First-principles data

With DFT-r2SCAN, we obtain for an additional Ar atom in a-Ta<sub>2</sub>N (in one cell, at the most stable site, with nearby atoms N 2.71, N 2.72, Ta 2.74, N 2.81, Ta 2.82, Ta 2.86, N 2.92, N 2.97, Ta 3.17, Ta 3.30, Ta 3.38, Ta 3.47 Å away) (remark: a learned potential made the glass) a vibrational frequency of Ar in the fixed host (lowest of three modes) of 133 cm⁻¹, a vibrational frequency of Ar in the fixed host (middle of three modes) of 189 cm⁻¹ and a vibrational frequency of Ar in the fixed host (highest of three modes) of 226 cm⁻¹.